DFT results

compound, case, theory, remark, ¹¹⁵In isotropic hyperfine coupling constant [MHz], ¹¹⁵In hyperfine coupling tensor principal component (smallest in magnitude) [MHz], middle eigenvalue of the In-115 hyperfine matrix (ordered by magnitude) [MHz], principal hyperfine parameter A_ii of ¹¹⁵In (largest in magnitude) [MHz]
amorphous InGaZnO4 of low density (4.75 g/cm³), "In atom (neighbours O at 2.04, 2.11, 2.15, 2.20, 2.27 and 2.56 Å; nearest metal Ga at 2.98 Å; 4.57 Å from the defect) at an O vacancy (charge +1; the missing O was bonded to 3 In; nearest metals In at 2.0 Å, In at 2.2 Å, In at 2.3 Å, Ga at 3.3 Å and Ga at 3.7 Å)", LAK on r2SCAN geometries, not checked against measurements; a learned potential made the glass; the isotropic part lacks core polarization; this form is never the stable one in HSE06, 78.0, 77.0, 77.0, 80.0